First-principles data

the reaction Al(N(CH3)2)2I* → Al(N(CH3)2)2* + I* on Al-terminated D023-ZrAl3(110) / rev-vdW-DF2 / Al-I separation at the saddle point for the dissociating bond: 3.41 angstrom / magnitude of the imaginary vibrational wavenumber at the saddle point, slab kept rigid: 45 cm-1 / net adsorbate charge at the transition state from Bader analysis: -1.36 e / ZPE correction to the forward barrier: -0.02 eV
Al(acac)I2* → Al(acac)I* + I* on the Al/Ir-terminated IrAl(110) surface, acac: acetylacetonate / rev-vdW-DF2 / Al-I separation at the saddle point for the dissociating bond: 3.13 angstrom / magnitude of the imaginary vibrational wavenumber at the saddle point, slab kept rigid: 35 cm-1 / net adsorbate charge at the transition state from Bader analysis: -0.70 e / ZPE correction to the forward barrier: -0.01 eV
reaction AlCpI2* → AlCpI* + I* on Al/Cu-terminated η2-CuAl(001) (axes b < c < a) / rev-vdW-DF2 (remark: the barrier may be too low, as DFT didn't follow the whole path) / Al-I separation at the saddle point for the dissociating bond: 3.07 angstrom / magnitude of the imaginary vibrational wavenumber at the saddle point, slab kept rigid: 46 cm-1 / net adsorbate charge at the transition state from Bader analysis: -0.64 e / ZPE correction to the forward barrier: 0.02 eV